DFT results

When HfNb2Mo3 [Cmmm, no. 65] is calculated with PET-OMat-S (machine-learned potential), the heat of formation is 0.01 eV per atom.
We ran r2SCAN on Cu2GaAlO4 [P-3m1, no. 164] and found that its heat of formation is -1.93 eV per atom.
We ran MACE-MPA-0 (machine-learned potential) on Cd4Al3GaAs4O4 [P1, no. 1] and found that its heat of formation is -0.93 eV per atom.
We ran mBEEF on Pb3Sn3Se2Te4 [C2/m, no. 12] (remark: doubtful: it includes the strain energy of another functional's geometry) and found that its heat of formation is -0.34 eV per atom.
We ran WC on Zn4SSeTe2 [I-42m, no. 121] (remark: doubtful: it includes the strain energy of another functional's geometry) and found that its heat of formation is -0.54 eV per atom.
When CdHg2SnTe4 [I-4] is calculated with HSE06, the heat of formation is -0.25 eV per atom.
We ran rVV10 on C2H3CuClN [P21/m] and found that its heat of formation is -0.16 eV per atom.
When Hf3VN4 [Pmm2, no. 25] is calculated with r2SCAN, the heat of formation is -1.62 eV per atom.